Computed values

SnV3O8 (P1)
functional: r2SCAN+U
r2SCAN+U BTE phonon MFP at 50% thermal conductivity accumulation at room temperature: 52.7 nm
relative weight of four-phonon processes in the scattering of heat-conducting phonons at room temperature (r2SCAN+U Boltzmann transport): 2.0 %
increase in κL for isotopically pure versus natural material at room temperature in r2SCAN+U: 0.91 %

Sr2CuTeO6 (I4/m)
functional: r2SCAN+U
r2SCAN+U BTE phonon MFP at 50% thermal conductivity accumulation at room temperature: 11.7 nm
relative weight of four-phonon processes in the scattering of heat-conducting phonons at room temperature (r2SCAN+U Boltzmann transport): 13.1 %

ZnCrTi(PO4)3 (R3c)
functional: r2SCAN+U
r2SCAN+U BTE phonon MFP at 50% thermal conductivity accumulation at room temperature: 15.6 nm
relative weight of four-phonon processes in the scattering of heat-conducting phonons at room temperature (r2SCAN+U Boltzmann transport): 16.9 %

CsMgVF6 (Imma)
functional: r2SCAN+U
r2SCAN+U BTE phonon MFP at 50% thermal conductivity accumulation at room temperature: 1.8 nm
relative weight of four-phonon processes in the scattering of heat-conducting phonons at room temperature (r2SCAN+U Boltzmann transport): 20.4 %

AlMoO4 (Cmmm)
functional: r2SCAN+U
r2SCAN+U BTE phonon MFP at 50% thermal conductivity accumulation at room temperature: 32.5 nm
relative weight of four-phonon processes in the scattering of heat-conducting phonons at room temperature (r2SCAN+U Boltzmann transport): 4.7 %
increase in κL for isotopically pure versus natural material at room temperature in r2SCAN+U: 3.1 %

NaV(HPO4)(PO4) (Pc)
functional: r2SCAN+U
r2SCAN+U BTE phonon MFP at 50% thermal conductivity accumulation at room temperature: 12.6 nm
relative weight of four-phonon processes in the scattering of heat-conducting phonons at room temperature (r2SCAN+U Boltzmann transport): 17.0 %

CoAl2O4 spinel
functional: r2SCAN+U
r2SCAN+U BTE phonon MFP at 50% thermal conductivity accumulation at room temperature: 89.8 nm
relative weight of four-phonon processes in the scattering of heat-conducting phonons at room temperature (r2SCAN+U Boltzmann transport): 2.7 %

Cu3MgV4O14 (P1)
functional: r2SCAN+U
r2SCAN+U BTE phonon MFP at 50% thermal conductivity accumulation at room temperature: 4.3 nm
relative weight of four-phonon processes in the scattering of heat-conducting phonons at room temperature (r2SCAN+U Boltzmann transport): 33.2 %

GdMoO4Cl (C2/m)
functional: r2SCAN+U
r2SCAN+U BTE phonon MFP at 50% thermal conductivity accumulation at room temperature: 14.7 nm
relative weight of four-phonon processes in the scattering of heat-conducting phonons at room temperature (r2SCAN+U Boltzmann transport): 22.0 %

CaMg14VO16 (P4/mmm)
functional: r2SCAN+U
r2SCAN+U BTE phonon MFP at 50% thermal conductivity accumulation at room temperature: 118.3 nm
relative weight of four-phonon processes in the scattering of heat-conducting phonons at room temperature (r2SCAN+U Boltzmann transport): 5.0 %

NbVO4 (C2/m)
functional: r2SCAN+U
r2SCAN+U BTE phonon MFP at 50% thermal conductivity accumulation at room temperature: 39.9 nm
relative weight of four-phonon processes in the scattering of heat-conducting phonons at room temperature (r2SCAN+U Boltzmann transport): 5.4 %

ZnNi4O5 (C2/m)
functional: r2SCAN+U
r2SCAN+U BTE phonon MFP at 50% thermal conductivity accumulation at room temperature: 118.3 nm
relative weight of four-phonon processes in the scattering of heat-conducting phonons at room temperature (r2SCAN+U Boltzmann transport): 8.2 %

Ti2V4O9 (P-3c1)
functional: r2SCAN+U
r2SCAN+U BTE phonon MFP at 50% thermal conductivity accumulation at room temperature: 69.8 nm
relative weight of four-phonon processes in the scattering of heat-conducting phonons at room temperature (r2SCAN+U Boltzmann transport): 3.0 %
ratio of polycrystalline (50 nm grains) to single-crystal lattice thermal conductivity at room temperature in r2SCAN+U: 45.6 %

V2SiO5 (Fddd)
functional: r2SCAN+U
r2SCAN+U BTE phonon MFP at 50% thermal conductivity accumulation at room temperature: 19.4 nm
relative weight of four-phonon processes in the scattering of heat-conducting phonons at room temperature (r2SCAN+U Boltzmann transport): 6.8 %
ratio of polycrystalline (50 nm grains) to single-crystal lattice thermal conductivity at room temperature in r2SCAN+U: 63.8 %

CuNb2O6 (Pbcn)
functional: r2SCAN+U
r2SCAN+U BTE phonon MFP at 50% thermal conductivity accumulation at room temperature: 19.3 nm
relative weight of four-phonon processes in the scattering of heat-conducting phonons at room temperature (r2SCAN+U Boltzmann transport): 7.2 %

CoNb2O6 (Pbcn)
functional: r2SCAN+U
r2SCAN+U BTE phonon MFP at 50% thermal conductivity accumulation at room temperature: 33.5 nm
relative weight of four-phonon processes in the scattering of heat-conducting phonons at room temperature (r2SCAN+U Boltzmann transport): 4.2 %